Computed values

crystal & case & functional & remark & core-level C 1s binding energy (from the vacuum level of the adsorbate-free surface, calibrated to one measured line) [eV] \\
\hline
α-cristobalite SiO2(101) with 4.9 single silanols per nm² & C atom (in C8H19MoN2S; bonded to N and 3 C; one of 2 alike) of the adsorbed product of the step O-Mo(NtBu)2(NMe2)* + H2S → O-Mo(NtBu)2(SH)* + HNMe2 (earlier: Mo(NtBu)2(NMe2)2 binds at O-H and loses NMe2 as HNMe2), coverage 0.61 per nm² & PBEsol ΔSCF on r2SCAN+rVV10 geometries & its lab check passed, but had no case like this; the product may have lower forms & 291.39 \\